{"formula": "Ga_Si in CoSi2(111) (Si termination, depth 6.1 Å)", "xc": "BEEF-vdW on rescaled rev-vdW-DF2 geometries", "remark": "the same calculation in rev-vdW-DF2 missed its lab check on pure metals; the thin clean slab is slightly more stable with its upper planes slid", "energy change on replacing one silicon atom with gallium drawn from gaseous GaH3 less 3/2 H2, the removed atom going to solid silicon [eV]": -0.69}
{"formula": "single Br impurity on a lattice site in the uppermost plane of the stepped (321) surface of Mo", "case": "bromine relaxes away from the ideal site", "xc": "RPBE on rescaled rev-vdW-DF2 geometries", "remark": "the same calculation in rev-vdW-DF2 missed its lab check on pure metals", "E_sub (Br from HBr(g) − ½H2(g), Mo to Mo(s)) [eV]": -1.78, "segregation energy E_seg with respect to the same type of site at a depth of 4.0 Å (negative if this site is favoured) [eV]": -6.02}
{"formula": "Sn in place of one Ru atom 4.2 Å below the Ru(0001) surface", "xc": "BEEF-vdW on rescaled rev-vdW-DF2 geometries", "remark": "the same calculation in rev-vdW-DF2 missed its lab check on pure metals", "impurity formation energy E_form for Sn in place of Ru, relative to the elemental solids α-Sn and Ru [eV]": 0.71}
{"formula": "Sb in place of one Ni atom 4.0 Å below the Ni/Si-terminated NiSi(111) surface", "case": "axes b < a < c", "xc": "r2SCAN+rVV10 on rescaled rev-vdW-DF2 geometries", "remark": "the same calculation in rev-vdW-DF2 missed its lab check on pure metals; metastable, as a structure with a displaced host atom lies over 1 eV lower", "substitutional formation energy E_f (μ_Sb from gaseous SbH3 minus 3/2 H2, μ_Ni from ferromagnetic solid Ni) [eV]": 3.21}
{"formula": "single O-for-Ti substitution 4.2 Å deep in the Si-terminated C49-TiSi2(021) slab", "case": "axes a < c < b, O relaxes off the site", "xc": "BEEF-vdW on rescaled rev-vdW-DF2 geometries", "remark": "the same calculation in rev-vdW-DF2 missed its lab check on pure metals; the real surface would probably be partly covered by its own adatoms", "reaction energy for substituting O for Ti, consuming H2O(g) and releasing H2(g) and Ti(s) [eV]": 3.71, "segregation energy E_seg with respect to the same type of site at a depth of 4.5 Å (negative if this site is favoured) [eV]": 0.09}
{"formula": "substitutional Hf at the Mo site 4.6 Å below the Si-terminated (10-11) surface of hexagonal MoSi2", "xc": "r2SCAN+rVV10 on rescaled rev-vdW-DF2 geometries", "remark": "the same calculation in rev-vdW-DF2 missed its lab check on pure metals", "Hf_Mo defect formation energy with chemical potentials from solid Hf and solid Mo [eV]": 0.29}
{"formula": "Sn in place of one Rh atom 4.3 Å below the Rh(111) surface", "xc": "BEEF-vdW on rescaled rev-vdW-DF2 geometries", "remark": "the same calculation in rev-vdW-DF2 missed its lab check on pure metals", "impurity formation energy E_form for Sn in place of Rh, relative to the elemental solids α-Sn and Rh [eV]": -0.55}
{"formula": "Sn_Si in RhSi(011) (MnP type, Si termination, depth 4.2 Å)", "case": "unit cell with b < a < c", "xc": "r2SCAN+rVV10 on rescaled rev-vdW-DF2 geometries", "remark": "the same calculation in rev-vdW-DF2 missed its lab check on pure metals", "impurity formation energy E_form for Sn in place of Si, relative to the elemental solids α-Sn and Si [eV]": 1.66}